Calculated properties

1. thermal ALD of HfSi on Si-terminated HfSi(210) (axes b < c < a) from HfCp2Cl2, then SiCl4, then H2, doses: 10 Pa for 2 s then 100 Pa for 10 s then 100 Pa for 10 s, with 5 s purges: a mean-field microkinetic model on r2SCAN+rVV10//rev-vdW-DF2 (worse than guessing on published processes) (remark: this model missed its lab check; the model has no sink for the precursor's carbon, so any that stays limits growth; some by-products' volatility is assumed; no growth of HfSi, with solid SiC favoured; that may be false, as this functional puts deposition too far uphill) net Hf loading per cycle at T = 400 °C 0.00 atoms/nm², net Si loading per cycle at T = 400 °C 0.00 atoms/nm²